DFT results

[rSCAN] D019 Zr₃Al, (0001) face, 7.5 Å film: electronic density of states near the Fermi level (within about 0.2 eV) = 1.651 states/eV per atom
[DFT-HSE06] K₄BePAs [R3m], (112̄0) face, 8.5 Å film: computed direct band gap = 0.712 eV